Computed values

Ca2Ge3O8 [C2/m, No. 12] by DFT-r2SCAN -> lattice thermal conductivity in its best direction at 300 K by the Boltzmann equation in r2SCAN 10.00 W/(m K)
GdBiTe3 [R3m, No. 160], temperature: 300 by Boltzmann equation in PET-OMat, on a structure that the potential relaxed and DFT didn't (remark: without scattering by spins) -> lattice thermal conductivity along b at 300 K by the Boltzmann equation in a learned potential 2.26 W/(m K), lattice thermal conductivity along c at 300 K by the Boltzmann equation in a learned potential 0.48 W/(m K)